Simulation summary

compound; symmetry; theory; result
CrSnVO6; P42nm; r²SCAN+U; "electrons per atom (filled shells, Cr 3d) 4.0; band centre from the valence band top (filled shells, Cr 3d) -2.24 eV; electrons per atom (filled shells, Sn 5s) 0.6; band centre from the valence band top (filled shells, Sn 5s) -7.27 eV; electrons per atom (filled shells, Sn 5p) 0.8; band centre from the valence band top (filled shells, Sn 5p) -4.99 eV"
triclinic RhKH₂F₈; P1̄; r²SCAN+rVV10; "electrons per atom (filled shells, K 3p) 6.0; band centre from the valence band top (filled shells, K 3p) -10.53 eV; electrons per atom (filled shells, Rh 4d) 6.3; band centre from the valence band top (filled shells, Rh 4d) -4.64 eV; electrons per atom (filled shells, H 1s) 0.2; band centre from the valence band top (filled shells, H 1s) -6.85 eV"
trigonal RuScBiO₆; P3̄1c; DFT-r2SCAN; "electrons per atom (filled shells, Bi 6s) 1.6; band centre from the Fermi level (filled shells, Bi 6s) -8.69 eV; electrons per atom (filled shells, Bi 6p) 1.1; band centre from the Fermi level (filled shells, Bi 6p) -4.77 eV; electrons per atom (filled shells, Sc 3d) 1.2; band centre from the Fermi level (filled shells, Sc 3d) -3.57 eV"
triclinic HfBaSe₃; P1̄; r²SCAN+rVV10; "electrons per atom (filled shells, Ba 5p) 6.0; band centre from the valence band top (filled shells, Ba 5p) -13.19 eV; electrons per atom (filled shells, Hf 5d) 2.7; electrons per atom (filled shells, Se 4p) 4.8; band centre from the valence band top (filled shells, Se 4p) -2.33 eV"
rhombohedral Y₈AsP₃S₄; R3̄m; DFT-r2SCAN; "electrons per atom (filled shells, Y 4d) 2.0; electrons per atom (filled shells, As 4s) 1.5; band centre from the Fermi level (filled shells, As 4s) -11.47 eV; electrons per atom (filled shells, As 4p) 3.9; band centre from the Fermi level (filled shells, As 4p) -3.25 eV; electrons per atom (filled shells, P 3p) 4.0"
monoclinic NiMoB; P2₁/m; DFT-r2SCAN; "electrons per atom (filled shells, Mo 4d) 5.2; band centre from the Fermi level (filled shells, Mo 4d) -3.43 eV; electrons per atom (filled shells, Ni 3d) 8.7; band centre from the Fermi level (filled shells, Ni 3d) -2.91 eV; electrons per atom (filled shells, B 2p) 2.7; band centre from the Fermi level (filled shells, B 2p) -4.38 eV"
monoclinic InPt₂RhBa₈; P2/m; DFT-r2SCAN; "electrons per atom (filled shells, Ba 5p) 6.0; band centre from the Fermi level (filled shells, Ba 5p) -14.17 eV; electrons per atom (filled shells, Rh 4d) 9.1; band centre from the Fermi level (filled shells, Rh 4d) -1.66 eV; electrons per atom (filled shells, Pt 5d) 9.6; band centre from the Fermi level (filled shells, Pt 5d) -2.84 eV"
FrAmBr6; R-3m; r²SCAN+rVV10; "electrons per atom (filled shells, Am 6d) 2.4; electrons per atom (filled shells, Am 5f) 6.1; band centre from the valence band top (filled shells, Am 5f) -1.49 eV; electrons per atom (filled shells, Br 4p) 5.2; band centre from the valence band top (filled shells, Br 4p) -1.55 eV"
triclinic GdKCl₄; P1̄; r²SCAN+rVV10; "electrons per atom (filled shells, K 3p) 6.0; band centre from the valence band top (filled shells, K 3p) -11.07 eV; electrons per atom (filled shells, Gd 5d) 1.6; electrons per atom (filled shells, Gd 4f) 7.1; band centre from the valence band top (filled shells, Gd 4f) -3.20 eV; electrons per atom (filled shells, Cl 3p) 5.5"
orthorhombic GaNiCe; Pnma; DFT-r2SCAN; "electrons per atom (filled shells, Ce 5d) 2.5; band centre from the Fermi level (filled shells, Ce 5d) -2.34 eV; electrons per atom (filled shells, Ce 4f) 1.1; band centre from the Fermi level (filled shells, Ce 4f) -0.44 eV; electrons per atom (filled shells, Ni 3d) 8.8; band centre from the Fermi level (filled shells, Ni 3d) -1.95 eV"
tetragonal Pd₄La₂GeSb₃; P4̄m2; DFT-r2SCAN; "electrons per atom (filled shells, La 5d) 2.1; band centre from the Fermi level (filled shells, La 5d) -2.41 eV; electrons per atom (filled shells, La 4f) 0.2; band centre from the Fermi level (filled shells, La 4f) -1.70 eV; electrons per atom (filled shells, Pd 4d) 9.3; band centre from the Fermi level (filled shells, Pd 4d) -3.49 eV"
orthorhombic Sn₁₂SrBa₃; Pmm2; DFT-r2SCAN; "electrons per atom (filled shells, Ba 5p) 6.0; band centre from the Fermi level (filled shells, Ba 5p) -14.11 eV; electrons per atom (filled shells, Sn 5s) 1.7; band centre from the Fermi level (filled shells, Sn 5s) -6.83 eV; electrons per atom (filled shells, Sn 5p) 2.8; band centre from the Fermi level (filled shells, Sn 5p) -2.70 eV"